Density: calculated and measured

skutterudite CoAs3. Calculations give 6.9 g/cm³ with r2SCAN+rVV10, 6.67 g/cm³ with PBE and 6.83 g/cm³ with r²SCAN. Experiment gives 6.82 g/cm³ (skutterudite, 298 K, X-ray density) and 6.73 g/cm³ (skutterudite).

Tm4Si2O7S3 (I41/amd). Calculations give 7.01 g/cm³ with HSE06 and 7.02 g/cm³ with r²SCAN. Experiment gives 6.942 g/cm³ (calculated from X-ray cell).

Ti3B4 (Immm). Calculations give 4.66 g/cm³ with PBEsol, 4.55 g/cm³ with PBE and 4.58 g/cm³ with r²SCAN. Experiment gives 4.56 g/cm³ (orthorhombic, theoretical (X-ray) density).

BaGa2Se4 (Cccm). Calculations give 4.67 g/cm³ with PBE, 4.75 g/cm³ with HSE06, 4.78 g/cm³ with r²SCAN, 4.97 g/cm³ with HSEsol and 4.91 g/cm³ with r2SCAN+rVV10. Measurements give 4.78 g/cm³ (SrAl2Se4 type, directly measured density).

Yb2Pd3Ge5 (Ibam). Calculations give 9.22 g/cm³ with r²SCAN. In the lab it is 9.23 g/cm³ (U2Co3Si5 type, 298 K, X-ray density, powder XRD Rietveld).

α-BaAlF5. Calculations give 4.41 g/cm³ with HSE06 and 4.59 g/cm³ with r²SCAN. Experiment gives 4.53 g/cm³ (α, orthorhombic, powder).

CsBF4 (Pnma). Calculations give 3.46 g/cm³ with r2SCAN0, 3.42 g/cm³ with PBEsol, 3.6 g/cm³ with r2SCAN+rVV10, 3.249 g/cm³ with HSE06 and 3.44 g/cm³ with r²SCAN. Measurements give 3.305 g/cm³ (barite type).

Ho4GaSbS9 (Aea2). Calculations give 5.83 g/cm³ with HSE06. Experiment gives 5.874 g/cm³ (orthorhombic, calculated from X-ray cell).